{"compound": "the gas-phase reaction SnH3(NCO) → SnH3 + NCO", "method": "a collision-limit estimate on ωB97M(2)//PBE0-D3(BJ)", "remark": "not checked against measurements", "upper-bound log10 k(p→∞) at 200 °C, with k in s⁻¹": -25.2, "upper-bound log10 k(p→∞) at 300 °C, with k in s⁻¹": -17.8, "upper-bound log10 k(p→∞) at 400 °C, with k in s⁻¹": -12.5}
{"compound": "gas-phase reaction [AlH2Cl]2 → 2 AlH2Cl", "method": "a collision-limit estimate on r²SCAN-D4//PBE0-D3(BJ)", "remark": "not checked against measurements", "upper-bound log10 k(p→∞) at 200 °C, with k in s⁻¹": 2.6, "upper-bound log10 k(p→∞) at 300 °C, with k in s⁻¹": 5.1, "upper-bound log10 k(p→∞) at 400 °C, with k in s⁻¹": 6.9}
{"compound": "the gas-phase reaction [ScEt3]2 → 2 ScEt3", "method": "a collision-limit estimate on ωB97M-V//PBE0-D3(BJ)", "remark": "not checked against measurements", "upper-bound log10 k(p→∞) at 200 °C, with k in s⁻¹": -1.2, "upper-bound log10 k(p→∞) at 300 °C, with k in s⁻¹": 2.4, "upper-bound log10 k(p→∞) at 400 °C, with k in s⁻¹": 5.0}
{"compound": "gas-phase reaction SbH2Cl → SbH2 + Cl", "method": "a collision-limit estimate on r²SCAN-D4//PBE0-D3(BJ)", "remark": "not checked against measurements", "upper-bound log10 k(p→∞) at 200 °C, with k in s⁻¹": -18.7, "upper-bound log10 k(p→∞) at 300 °C, with k in s⁻¹": -12.6, "upper-bound log10 k(p→∞) at 400 °C, with k in s⁻¹": -8.3}
{"compound": "the gas-phase reaction Ru(EtCp)Me(CO)2 → RuMe(CO)2 + EtCp", "method": "a collision-limit estimate on CCSD(T)//PBE0-D3(BJ)", "remark": "not checked against measurements", "upper-bound log10 k(p→∞) at 200 °C, with k in s⁻¹": -27.6, "upper-bound log10 k(p→∞) at 300 °C, with k in s⁻¹": -19.0, "upper-bound log10 k(p→∞) at 400 °C, with k in s⁻¹": -13.0}
{"compound": "the gas-phase reaction TaF4Cl → TaF3Cl + F", "method": "a collision-limit estimate on ωB97M-V//PBE0-D3(BJ)", "remark": "not checked against measurements", "upper-bound log10 k(p→∞) at 200 °C, with k in s⁻¹": -44.1, "upper-bound log10 k(p→∞) at 300 °C, with k in s⁻¹": -33.3, "upper-bound log10 k(p→∞) at 400 °C, with k in s⁻¹": -25.7}
{"compound": "the gas-phase reaction CH3 → CH2 + H", "method": "a collision-limit estimate on PBE0-D3(BJ)", "remark": "not checked against measurements", "upper-bound log10 k(p→∞) at 200 °C, with k in s⁻¹": -33.4, "upper-bound log10 k(p→∞) at 300 °C, with k in s⁻¹": -24.7, "upper-bound log10 k(p→∞) at 400 °C, with k in s⁻¹": -18.5}
{"compound": "gas-phase reaction [GaF3]2 → 2 GaF3", "method": "a collision-limit estimate on PBE0-D3(BJ)", "remark": "not checked against measurements", "upper-bound log10 k(p→∞) at 200 °C, with k in s⁻¹": 0.5, "upper-bound log10 k(p→∞) at 300 °C, with k in s⁻¹": 3.6, "upper-bound log10 k(p→∞) at 400 °C, with k in s⁻¹": 5.7}
{"compound": "gas-phase reaction GeMe3(OSiH3) → GeMe2(OSiH3) + Me", "method": "a collision-limit estimate on ωB97M(2)//PBE0-D3(BJ)", "remark": "not checked against measurements", "upper-bound log10 k(p→∞) at 200 °C, with k in s⁻¹": -19.5, "upper-bound log10 k(p→∞) at 300 °C, with k in s⁻¹": -12.9, "upper-bound log10 k(p→∞) at 400 °C, with k in s⁻¹": -8.2}
{"compound": "gas-phase reaction PtMe2(tmeda) → PtMe(tmeda) + Me", "system": "tmeda: tetramethylethylenediamine", "method": "a collision-limit estimate on CCSD(T)//PBE0-D3(BJ)", "remark": "not checked against measurements", "upper-bound log10 k(p→∞) at 200 °C, with k in s⁻¹": -15.6, "upper-bound log10 k(p→∞) at 300 °C, with k in s⁻¹": -9.5, "upper-bound log10 k(p→∞) at 400 °C, with k in s⁻¹": -5.2}
{"compound": "gas-phase reaction Fe(C6H6)(C4H6) → Fe(C4H6) + C6H6", "system": "C4H6: butadiene", "method": "a collision-limit estimate on r²SCAN-D4//PBE0-D3(BJ)", "remark": "not checked against measurements", "upper-bound log10 k(p→∞) at 200 °C, with k in s⁻¹": -4.9, "upper-bound log10 k(p→∞) at 300 °C, with k in s⁻¹": -0.5, "upper-bound log10 k(p→∞) at 400 °C, with k in s⁻¹": 2.6}
{"compound": "the gas-phase reaction Ni(CO)3(thf) → Ni(CO)2(thf) + CO", "system": "thf: tetrahydrofuran", "method": "a collision-limit estimate on CCSD(T)//PBE0-D3(BJ)", "remark": "not checked against measurements", "upper-bound log10 k(p→∞) at 200 °C, with k in s⁻¹": 5.0, "upper-bound log10 k(p→∞) at 300 °C, with k in s⁻¹": 7.2, "upper-bound log10 k(p→∞) at 400 °C, with k in s⁻¹": 8.8}
{"compound": "gas-phase reaction SiH2 → SiH + H", "method": "a collision-limit estimate on ωB97M-V//PBE0-D3(BJ)", "remark": "not checked against measurements", "upper-bound log10 k(p→∞) at 200 °C, with k in s⁻¹": -19.6, "upper-bound log10 k(p→∞) at 300 °C, with k in s⁻¹": -13.4, "upper-bound log10 k(p→∞) at 400 °C, with k in s⁻¹": -9.0}
{"compound": "the gas-phase reaction Te(iPr)Cl → TeCl + iPr", "method": "a collision-limit estimate on r²SCAN-D4//PBE0-D3(BJ)", "remark": "not checked against measurements; spin-orbit coupling is treated only roughly", "upper-bound log10 k(p→∞) at 200 °C, with k in s⁻¹": -1.7, "upper-bound log10 k(p→∞) at 300 °C, with k in s⁻¹": 1.8, "upper-bound log10 k(p→∞) at 400 °C, with k in s⁻¹": 4.3}
{"compound": "gas-phase reaction ReO3(OtBu) → ReO3 + OtBu", "method": "a collision-limit estimate on PBE0-D3(BJ)", "remark": "not checked against measurements", "upper-bound log10 k(p→∞) at 200 °C, with k in s⁻¹": -26.0, "upper-bound log10 k(p→∞) at 300 °C, with k in s⁻¹": -18.0, "upper-bound log10 k(p→∞) at 400 °C, with k in s⁻¹": -12.5}
{"compound": "the gas-phase reaction Cr(guan)3 → Cr(guan)2 + guan", "system": "guan: N,N'-diisopropyl-2-dimethylamidoguanidinato", "method": "a collision-limit estimate on PBE0-D3(BJ)", "remark": "not checked against measurements", "upper-bound log10 k(p→∞) at 200 °C, with k in s⁻¹": -2.2, "upper-bound log10 k(p→∞) at 300 °C, with k in s⁻¹": 2.0, "upper-bound log10 k(p→∞) at 400 °C, with k in s⁻¹": 5.0}